Computed values

Within r2SCAN meta-GGA, LaPt₂Sn₂ in No. 129 is found to have a mean atomic volume of 23 Å3/atom.
AuI₂Br in No. 2 was studied in r2SCAN+rVV10, where its mean atomic volume equals 35 Å3/atom.
ScSeI in No. 129 was studied in r2SCAN+rVV10, where its mean atomic volume equals 29 Å3/atom.
Within HSE06 hybrid DFT, BaPtF₆ in No. 166 is found to have a mean atomic volume of 15 Å3/atom.
Within r2SCAN meta-GGA, Tl₄Pb₃P₄S₁₅ in No. 1 is found to have a mean atomic volume of 28 Å3/atom.
Within DFT (PBE), Fe₂B₂O₅ in No. 2 is found to have a mean atomic volume of 10 Å3/atom.
SrNpF6 in P21/m was studied in r2SCAN meta-GGA, where its mean atomic volume equals 14 Å3/atom.
KSb₂O₃Br in No. 160 was studied in r2SCAN+rVV10, where its mean atomic volume equals 23 Å3/atom.
Within r2SCAN meta-GGA, Cr₃NiB₆ in No. 38 is found to have a mean atomic volume of 8 Å3/atom.
Within r2SCAN+rVV10, La2Ni2Cl in P-6m2 is found to have a mean atomic volume of 23 Å3/atom.
Li₂GeIrO₆ in No. 34 was studied in r2SCAN meta-GGA, where its mean atomic volume equals 10 Å3/atom.
MnZr(BO₃)₂ in No. 148 was studied in DFT (PBE), where its mean atomic volume equals 11 Å3/atom.